PBEsol on HSE06 geometries run on hafnon (hafnium orthosilicate), complex of P replacing Si and P replacing Si, charge +1, spin 1/2, about C1 symmetry, nucleus: P with 4 O at 1.60 to 1.68 Å, part of the defect and with the most spin (remark: this charge is never the stable one; the isotropic part lacks core polarization; in a test radical the isotropic part was over 25% off the all-electron value) finished: isotropic ³¹P hyperfine coupling a = 2774 MHz, axial ³¹P hyperfine coupling b (A∥ = a + 2b) = 112 MHz
DD-PBE0 on HSE06 geometries run on monoclinic zirconium oxide, complex of N replacing O and Sc replacing Zr, charge +1, spin 1/2, on the O site with 3 Zr at a mean 2.09 Å, about C1 symmetry, nucleus: O with 1 N at 1.38 Å, 1 Sc at 2.27 Å and 2 Zr at 2.28 Å, 1.38 Å from the atom with the most spin finished: isotropic ¹⁷O hyperfine coupling a = -11.0 MHz, axial ¹⁷O hyperfine coupling b (A∥ = a + 2b) = -22.2 MHz, quadrupole coupling eQVzz/h of ¹⁷O = -11.5 MHz, net spin on the atom (in its Voronoi cell) = 0.122 electrons
PBEsol run on α-cristobalite SiO2(101) with 4.9 single silanols per nm², band of the O-H stretch of weakly hydrogen-bonded OH bonded to Si (the lower in wavenumber of 2 such; 2 modes per cell) at the reacting site before the step O-H* + HfI4 → O-HfI3* + HI, 1.6 nm² cell finished: mean length of the stretching bonds = 0.985 Å
ωB97M-V/SMD//B3LYP-D4 run on OH⁻-induced splitting of the Ti–N bond in the oxidized titanium nitride surface model TiF₃-NH₂ under aqueous conditions, with 3 extra water molecules treated explicitly, 1 mol L⁻¹ etchant, via hydrolysis (remark: this method missed its lab check; includes the metal's uptake of water; the metal may hold too few waters) finished: electronic energy of the reactant complex relative to the separated reactants = -239.0 kJ/mol, electronic energy of the transition state relative to the separated reactants (Ti-N breaks) = -207.4 kJ/mol, electronic energy of the product complex relative to the separated reactants = -230.2 kJ/mol
optB88-vdW//rev-vdW-DF2 run on elementary step CH₃CH₂I* → CH₃CHI* + H* on CH₂CHCH₂-covered Rh(111) with 3.0 preadsorbed CH₂CHCH₂ per nm², slab area 1.01 × 10⁻¹⁴ cm² per cell (remark: the same calculation in rev-vdW-DF2 missed its lab check on clean surfaces' barriers; the barrier may be too high, as the path starts above the reactants' lowest state) finished: activation barrier from the adsorbed reactant = 1.06 eV
r2SCAN run on niobium diboride (space group No. 191), Cr interstitial migration finished: Bader charge of Cr (at the transition state) = 0.29 e, magnetic moment of Cr (at the transition state) = 0 μB, relaxation volume (at the transition state) = 18.2 Å³, shortest Cr-B distance (at the transition state) = 1.97 Å, shortest Cr-Nb distance (at the transition state) = 2.07 Å
PBEsol run on layered Ruddlesden-Popper perovskite Sr₄Zr₃O₁₀, (001) layer biaxially strained by -2%, P21/c space group (remark: not checked against measurements; the Ruddlesden-Popper cell can't hold tilts that may lower it) finished: lowest zone-center optical phonon (34-atom cell, no LO-TO splitting) = 68 cm-1, highest zone-center optical phonon (34-atom cell, no LO-TO splitting) = 799 cm-1
r²SCAN+rVV10//rev-vdW-DF2 run on HCOO on the Ru(0001) surface at a 2,3-dimethyl-1,3-butadiene precoverage of 1.3 molecules nm⁻², 1.59 nm² cell, dmbd: 2,3-dimethylbutadiene (remark: the same calculation in rev-vdW-DF2 missed its lab check on clean surfaces; the clean surface's cell may differ in width) finished: change in adsorption energy from the clean surface (positive if weaker) = -0.08 eV